r²SCAN gives the point defect N_i in alpha-quartz SiO2 (P3_221, #154) (net spin 1 μB at charge 0 and 0 μB at charge -1) (remark: this method missed its lab check) a (0/-) thermodynamic transition level above the valence band edge of 3.98 eV and a (0/-) thermodynamic transition level below the conduction band edge of 2.63 eV.

r²SCAN gives H at the Σ5 (310)[001] symmetric tilt grain boundary in fcc Cu (1.24 solute atoms per nm²) (remark: this method missed its lab check) a minimum segregation energy over all sites, relative to the most stable bulk Cu site (negative if bound) of -0.23 eV.